Simulation summary

Compound  System  Theory  Remark  Energy of the transition state less that on the clean surface, both relative to the gas [eV]
the reaction RhF6* + B* → RhF5* + BF* on Rh(111) precovered with 23.8 B per nm²  1.01 nm² cell  rev-vdW-DF2  this method missed its lab check on clean surfaces' barriers; the layer has a lower arrangement that the search missed; the barrier may be too high, as the path starts above the reactants' lowest state; the surface itself rearranges; the layer rearranges into a lower form than its reference; only an estimate, as no saddle converged; further bonds break past the saddle  -2.45
conversion of surface-bound Ir(N,N′-dimethylacetamidinato)(CO)2 into Ir(CH3NC(CH3)NCH2)(CO)2* and an adsorbed H atom on a (111) iridium surface with 23.6 coadsorbed B atoms per nm²  1.61 nm² cell, Me-amd: N,N'-dimethylacetamidinate  optB88-vdW//rev-vdW-DF2  the same calculation in rev-vdW-DF2 missed its lab check on clean surfaces' barriers; the surface itself rearranges; the layer rearranges into a higher form than its reference, and a lower one may exist; the search may have missed a lower arrangement of the layer; the barrier may be too low, as DFT didn't follow the whole path; the clean surface's cell may differ in width  0.59
HCHO* → CH2* + O* on Ru(0001) at a precoverage of 1.3 COD per nm²  1.59 nm² cell, cod: 1,5-cyclooctadiene  optB88-vdW//rev-vdW-DF2  the same calculation in rev-vdW-DF2 missed its lab check on clean surfaces' barriers; the clean surface's cell may differ in width  0.04
elementary step Mo(CH2CHCH2)4* → Mo(CH2CHCH2)3(CH2CHCH)* + H* on H-covered Mo(110) with 11.4 preadsorbed H atoms per nm²  supercell area of 1.75 nm²  RPBE//rev-vdW-DF2  it binds differently on the clean surface  0.47